First-principles data

Task: estimate the r2SCAN meta-GGA result for lead tetraborate in Pmn21.
Answer: cohesive energy 6.33 eV per atom

Q: What does r2SCAN meta-GGA give for zabuyelite (Li2CO3) in C2/c?
A: The cohesive energy is 5.24 eV per atom.

Task: estimate the r2SCAN meta-GGA result for CASN in Cc.
Answer: cohesive energy 5.65 eV per atom

Task: estimate the RPA result for cotunnite (lead chloride) in Pnma (using the r2SCAN-rVV10 relaxed structure).
Answer: cohesive energy 3.12 eV per atom
Measurements on PbCl2 (Pnma) find a cohesive energy of 2.7 eV per atom.

Q: What does r2SCAN meta-GGA give for D023 hafnium trialuminide?
A: The cohesive energy is 4.75 eV per atom.

Task: estimate the r2SCAN+rVV10 result for antifluorite Na2Se in Fm-3m.
Answer: cohesive energy 2.91 eV per atom
Measurements on Na2Se (Fm-3m) find a cohesive energy of 2.72 eV per atom (heats of formation).

Task: estimate the r2SCAN meta-GGA result for B2 TiCo in Pm-3m.
Answer: cohesive energy 5.11 eV per atom

Q: What does r2SCAN meta-GGA give for gold(III) chloride in P21/c?
A: The cohesive energy is 2.21 eV per atom.

Q: What does r2SCAN+rVV10 give for rocksalt hafnium carbide?
A: The cohesive energy is 8.32 eV per atom.
Experiment gives it a cohesive energy of 7.985 eV per atom (NaCl-type).

Task: estimate the r2SCAN+rVV10 result for BaFeF4 in Cmc21.
Answer: cohesive energy 5.10 eV per atom

Task: estimate the r2SCAN+rVV10 result for cadmium metasilicate in P21/c.
Answer: cohesive energy 5.34 eV per atom

Task: estimate the r2SCAN+rVV10 result for antifluorite sodium oxide.
Answer: cohesive energy 3.09 eV per atom
Experimentally, Na2O (Fm-3m) has a cohesive energy of 879.04 kJ/mol (atomization enthalpy from thermochemical formation enthalpies).

Q: What does r2SCAN meta-GGA give for cubic barium fluoride in Fm-3m?
A: The cohesive energy is 5.43 eV per atom.
When it is measured, the cohesive energy is 367.4 kcal/mol.

Q: What does r2SCAN meta-GGA give for cesium silver indium chloride double perovskite?
A: The cohesive energy is 3.13 eV per atom.

Q: What does r2SCAN meta-GGA give for rock-salt RbCl in Fm-3m?
A: The cohesive energy is 3.25 eV per atom.
In the lab, it shows a cohesive energy of 639 kJ/mol, or 3.31 eV per atom (heats of formation).

Q: What does r2SCAN+rVV10 give for rocksalt vanadium monoxide in Fm-3m?
A: The cohesive energy is 6.17 eV per atom.
In experiments on VO (Fm-3m), the cohesive energy is 6.1555 eV per atom (cubic, 0 K).